{"formula": "monoclinic HfO2", "case": "Ti substituting for Hf neighboring Sc substituting for Hf, charge 0, spin 1/2, about C1 symmetry, nucleus: Hf with 7 O at 2.03 to 2.22 Å, 2.15 Å from the atom with the most spin", "xc": "hybrid DFT (HSE06)", "remark": "a lower, rearranged state exists; the isotropic part lacks core polarization", "¹⁷⁷Hf HFC principal value Aii (lowest in magnitude) [MHz]": -16.8, "¹⁷⁷Hf principal hyperfine coupling constant (middle by magnitude) [MHz]": -17.7, "hafnium-177 hyperfine interaction tensor eigenvalue farthest from zero [MHz]": -19.4}